Computed values

gas-phase insertion reaction of GeH₂ with AlH(CH₃)₂ giving Al(GeH₃)(CH₃)₂ by ωB97X-D3(BJ) → r(Al···H) in the product (cleaved bond) 3.36 Å, MBO of the broken Al–H bond in the product 0.00, length of the newly formed Al–Ge bond in the product 2.47 Å, MBO of the newly formed Al–Ge bond in the product 0.91, length of the newly formed Ge–H bond in the product 1.55 Å, MBO of the newly formed Ge–H bond in the product 0.95
GeH₃Cl···AlH(CH₃)₂ product complex formed by gas-phase ligand exchange between GeH₄ and Al(CH₃)₂Cl, singlet by ωB97X-D3(BJ) → Al-H internuclear distance for the bond formed in going from reactants to products 1.61 Å, Mayer bond order of the Al–H bond formed in the reaction 0.89